Computed values

## Y3CuGeSe7 (P6_3), hole-type charge carriers
HSE06 + spin-orbit coupling results
maximum power factor per unit relaxation time (PF/τ) at room temperature: 4.2 ×10¹⁰ W/(m K² s)
maximum power factor per unit relaxation time (PF/τ) at 600 K: 11 ×10¹⁰ W/(m K² s)
maximum power factor per unit relaxation time (PF/τ) at 900 K: 15 ×10¹⁰ W/(m K² s)